Calculated properties

formula, case, method, remark, molecular ΔE_ads (negative for binding) [eV]
clean TiN(100) surface, "imidazole adsorbed, lateral cell area: 1.16 nm²", RPBE//r²SCAN+rVV10, not checked against measurements; its electronic state is in doubt, -0.27
bare Co(0001), "MoCl5 adsorbed on a full inhibitor layer of aniline (bound by aniline → C6H6N* + ½ H2; 2.0 per nm²), less one molecule per cell,, 1.47 nm² cell", optB88-vdW//r²SCAN+rVV10, not checked against measurements; its electronic state is in doubt, -4.17
a-Si3N4 slab terminated by NH2 (4.3 nm⁻²) and NH (4.3 nm⁻²), "HfCl4 adsorbed on a full inhibitor layer of methanesulfonic acid (bound by MeSO3H + NH2* → CH3SO3* + NH3; 3.4 per nm²), less one molecule per cell,, lateral cell area: 1.16 nm²", rev-vdW-DF2//r²SCAN+rVV10, not checked against measurements; a better pose may have been missed; one patch of a glass that a learned potential made; the slab has a lower form, -1.01
a-Al2O3 with an OH site density of 7.2 sites/nm², "bis(ethylbenzene)molybdenum adsorbed on a full inhibitor layer of acetylacetone (enol) (bound by Hacac + OH* → C5H7O2* + H2O; 3.6 per nm²), less one molecule per cell,, lateral cell area: 1.11 nm²", r²SCAN+rVV10, not checked against measurements; crowded by its periodic images; one patch of a glass that a learned potential made; the slab has a lower form, -0.77
clean tungsten (110) surface, "bis(cyclopentadienyl)cobalt adsorbed, lateral cell area: 1.13 nm²", optB88-vdW//r²SCAN+rVV10, not checked against measurements; the adsorbed molecule has a nearly broken bond, -3.64
amorphous SiO2 with 4.1 OH per nm², "bis(cyclopentadienyl)dimethylhafnium adsorbed on a full inhibitor layer of (dimethylamino)trimethylsilane (bound by SiMe3(NMe2) + H* → SiC3H9* + C2H7N; 2.8 per nm²), 1.45 nm² cell", rev-vdW-DF2//r²SCAN+rVV10, not checked against measurements; one patch of a glass that a learned potential made; the slab has a lower form, -0.50
"Si(100)-2×1:Cl, with a single Cl on every dimer atom", "Si2H6 adsorbed, lateral cell area: 1.18 nm²", rev-vdW-DF2//r²SCAN+rVV10, "not checked against measurements; a lower, reacted state exists", -0.22
Si0.5Ge0.5(100)-(2×1) with the dangling bond of each dimer atom saturated by one Cl, "PCl3 adsorbed, lateral cell area: 1.22 nm²", HSE06-D3(BJ)//r²SCAN+rVV10, not checked against measurements; one random arrangement of the alloy, -0.38
"Mo(CO)5* on a-TiO2 (4.1 OH/nm², formed via Mo(CO)6 → Mo(CO)5* + CO)", "H2 adsorbed, lateral cell area: 1.46 nm²", optB88-vdW//r²SCAN+rVV10, not checked against measurements; one patch of a glass that a learned potential made, -0.09
a-InGaZnO4 with an OH site density of 6.9 sites/nm², "aniline adsorbed, lateral cell area: 1.16 nm²", HSE06-D3(BJ)//r²SCAN+rVV10, not checked against measurements; one patch of a glass that a learned potential made; the slab has a lower form, -1.20
bare Ru(0001), "(1-ethyl-1,4-cyclohexadiene)(ethylbenzene)ruthenium adsorbed on a full inhibitor layer of butanethiol (bound by BuSH → C4H9S* + ½ H2; 5.7 per nm²), less one molecule per cell,, 1.57 nm² cell", optB88-vdW//r²SCAN+rVV10, not checked against measurements, -1.06
clean platinum (111) surface, "tricarbonyl(trimethylenemethane)ruthenium adsorbed on a full inhibitor layer of bis(dimethylamino)dimethylsilane (bound by SiMe2(NMe2)2 → SiC6H17N2* + ½ H2; 1.2 per nm²), lateral cell area: 1.67 nm²", rev-vdW-DF2//r²SCAN+rVV10, not checked against measurements, -1.62
clean copper (111) surface, "benzaldehyde adsorbed, lateral cell area: 0.88 nm²", optB88-vdW//r²SCAN+rVV10, not checked against measurements, -0.39
a-Ta2O5 with an OH site density of 4.7 sites/nm², "tetrakis(dimethylamido)hafnium adsorbed on a full inhibitor layer of acetic acid (bound by AcOH + OH* → C2H3O2* + H2O; 3.9 per nm²), lateral cell area: 1.27 nm²", r²SCAN+rVV10, not checked against measurements; one patch of a glass that a learned potential made; the slab has a lower form, -1.20
"NH2/NH3-terminated AlN(0001), with NH2 on 3/4 and NH3 on 1/4 of the topmost Al atoms", "aniline adsorbed, lateral cell area: 1.00 nm²", HSE06-D3(BJ)//r²SCAN+rVV10, not checked against measurements; the polar slab has an unscreened field, -0.65
hydroxylated m-ZrO2(-111) slab carrying 4.5 bridging OH per nm², "pyridine adsorbed, lateral cell area: 1.33 nm²", optB88-vdW//r²SCAN+rVV10, not checked against measurements; includes a rearrangement of the surface, -1.25
a-HfO2 with an OH site density of 6.7 sites/nm², "MoCl5 adsorbed on a full inhibitor layer of acetic acid (bound by AcOH + OH* → C2H3O2* + H2O; 6.7 per nm²), lateral cell area: 1.19 nm²", r²SCAN+rVV10, not checked against measurements; one patch of a glass that a learned potential made, -1.37
clean molybdenum (110) surface, "tetraisopropoxohafnium adsorbed, lateral cell area: 1.54 nm²", r²SCAN+rVV10, -, -3.72
"bare cubic TaN(100), distorted", "butylphosphonic acid adsorbed, lateral cell area: 1.54 nm²", rev-vdW-DF2//r²SCAN+rVV10, not checked against measurements; a structure isn't fully relaxed; its electronic state is in doubt; the adsorbed molecule has all but reacted; the ideal slab's distortion is peculiar to this cell, -2.43